DFT results

Formula, Symmetry, Case, Theory, Remark, Result
Cr3Si-type Nb₃Si, -, "Co substituting for Nb (Co(Nb)), on 1 of 24 sublattice sites", r²SCAN+rVV10, -, energy of substitution 0.30 eV
(110)-oriented MnPd₃Ga₂ surface, #123, slab thickness = 6.6 Å, r2SCAN, -, work function φ 4.59 eV
CoPdAs₆, #12, "Ge substituting for As (Ge(As)) (site 3 of 4), on 1 of 24 sublattice sites", PET-OMAD-S (machine-learned potential), -, energy of substitution -0.11 eV
(112̄0)-oriented NbAu₂Ag surface, #160, slab thickness = 7.3 Å, PBEsol, -, work function φ 4.53 eV
IrRh₂Zn, #139, -, PET-OMAD-S (machine-learned potential), -, volume 13.5 Å³/atom
HfRh₄NiZn₂, #123, "neutral Zn vacancy (V(Zn)) (site 2 of 2), 32-atom supercell", r2SCAN, -, mean outward NN displacement Δr around the defect -0.001 angstrom; largest displacement magnitude among host-lattice atoms 0.048 angstrom
Sb₂TeSe₄, #12, -, SevenNet-l3i5+D3(BJ) (machine-learned potential), -, volume 31.5 Å³/atom
(112̄0)-oriented La₂Pt₃PdSn₂ surface, #156, slab thickness = 9.2 Å, r2SCAN, -, electronic density of states near the Fermi level (within about 0.2 eV) 0.577 states/eV per atom
Ti₅Mo₃Al₄N₄, #156, "Ga substituting for Al (Ga(Al)) (site 3 of 4), 8.33% Ga-doped", r2SCAN, -, electronic density of states near the Fermi level (within about 0.4 eV) 0.520 states/eV per atom
Ba₂AgAuO₄, #123, -, r2SCAN, -, unit-cell edge length a 4.018 angstrom; c lattice constant 9.099 angstrom; crystal density 7.275 g/cm3; nearest-neighbor distance averaged over all atoms 2.205 angstrom; Ag–neighbour distance averaged over the 4 closest atoms 2.009 angstrom
Co2Ru4Ge2Si, Amm2, -, HSE06, doubtful: the cell isn't fully relaxed, net magnetic moment μ 0.70 Bohr magnetons per atom
(110)-oriented CoCu₈ surface, #139, slab thickness = 10.6 Å, r2SCAN, -, computed bandgap 0.00 eV
PtAg₃, #221, "Mo substituting for Pt (Mo(Pt)), 25% Mo-doped", HSE06, -, electronic density of states near the Fermi level (within about 0.4 eV) 0.268 states/eV per atom; electron spin polarization in an energy window around E_F -12.24 %; total magnetization of the cell 4.465 μB; highest spin magnetic moment among all atomic sites 3.506 μB
(010)-oriented ScIn₂N₃ surface, #71, slab thickness = 7.0 Å, HSE06, -, ionisation energy 4.52 eV
SrSnF₆, #225, -, PBEsol, -, bulk modulus B_0 51 GPa
beta-trisilicon tetranitride, -, "Cr substituting for Si (Cr(Si)), on 1 of 12 sublattice sites", r2SCAN, -, unit-cell edge length a 7.627 angstrom; c lattice constant 2.927 angstrom; mean dopant-site bond length (CN = 4) 1.838 angstrom; volumetric strain based on volume per atom 1.762 %
FrAsH, #12, -, PET-MAD-S 1.6 (machine-learned potential), doubtful: it relaxed to a cell whose proportions differ from the given one's by over 8%, bulk modulus B_0 11 GPa
Ba₃SbO₆, #148, "neutral O self-interstitial (Oᵢ), 30-atom supercell", r2SCAN, -, largest displacement magnitude among host-lattice atoms 0.848 angstrom
Y₃AuZn₂, #123, -, PET-MAD-S 1.6 (machine-learned potential), -, volume 22.8 Å³/atom
M'-lutetium orthotantalate, #13, "Ce substituting for Lu (Ce(Lu)), on 1 of 4 sublattice sites", BEEF-vdW, -, total magnetization of the cell 1 μB; highest spin magnetic moment among all atomic sites 0.926 μB
ordered Hf₀.₄Zr₀.₄Ti₀.₂Se₂, #8, "2D sheet, N = 2 layers", HSE06+D3, -, computed minimum direct band gap 0.924 eV
Mn₂GeI₆, #162, "2D sheet, N = 2 layers", r2SCAN, not the ground state, net magnetic moment μ 1.11 Bohr magnetons per atom
(100)-oriented CaPtZnAl₂ surface, #107, slab thickness = 6.2 Å, LDA, -, electronic density of states near the Fermi level (within about 0.2 eV) 0.506 states/eV per atom
TiMo₃S₇Te, #156, "neutral S vacancy (V(S)) (site 5 of 7), 36-site supercell, all Δμ = 0 relative to the elemental phases", r²SCAN+rVV10, -, formation energy E_f 3.42 eV
(110)-oriented NaCl-type radium oxide surface, -, slab thickness = 16.0 Å, HSE06, -, EA 0.99 eV
CdZnTe2, P-4m2, -, r²SCANh, -, computed largest energy gap near the Fermi level 1.903 eV; computed gap between the highest occupied and lowest unoccupied levels 1.903 eV
(110)-oriented SrPdTe surface, #109, slab thickness = 14.1 Å, r2SCAN, -, surface formation energy 0.55 J/m2
(100)-oriented FePtPdNi surface, #119, slab thickness = 7.6 Å, PBEsol, -, net magnetic moment μ 1.16 Bohr magnetons per atom
ZrB2, P-3m1, "Na substituting for Zr, 1 in 18", OFR2, -, electronic density of states near the Fermi level (within about 0.4 eV) 0.116 states/eV per atom
Pt2Sn3, P63/mmc, "Pb substituting for Pt, 25% Pb", HSE06, -, electronic density of states near the Fermi level (within about 0.4 eV) 0.327 states/eV per atom
Ta₂Ru₅Co, #123, -, PBEsol, -, electronic density of states near the Fermi level (within about 0.4 eV) 1.131 states/eV per atom
Ga5Al7, C2/m, -, MACE-MPA-0 (machine-learned potential), -, G_VRH 12.64 GPa; isotropic Young's modulus in the Voigt–Reuss–Hill (VRH) scheme 35.71 GPa; Poisson's ratio ν_H in the Hill approximation 0.413; longitudinal wave speed c_L in a polycrystal 4.434 km s⁻¹; aggregate shear-wave velocity V_S 1.709 km s⁻¹; Debye temperature derived from elastic moduli 223.6 K